Calculated properties

With r2SCAN+rVV10, we obtain for a Co atom (bonded to 7 C, and to 2 Hf of the surface) of intact adsorbed CoCp(CO)2 on bare monoclinic-phase HfO2 (001) substrate (coverage 0.95 × 10¹⁴ cm⁻²) (remark: the surface is metastable, as it has a lower form; a bond of the surface opens) a shortest Co–C bond length of 1.80 Å, a largest bonded Co–C distance of 2.12 Å, a shortest adsorbate–surface Co–Hf distance of 2.91 Å, a maximum bond length r_max(Co–Hf_surf) of 3.10 Å and a z coordinate relative to the highest non-hydrogen atom of the slab without adsorbate of 1.1 Å.